Simulation summary

Task: estimate the MACE-MPA-0 (machine-learned potential) result for UAs2O6 (P-3m1) (remark: without LO-TO splitting).
Answer: ω<sub>max</sub>(Γ) 611 1/cm

Q: What does SevenNet-l3i5 (machine-learned potential) give for Sc<sub>5</sub>Hf<sub>3</sub>As<sub>8</sub> (R-3m) (remark: without LO-TO splitting)?
A: The ω<sub>max</sub>(Γ) is 226 1/cm.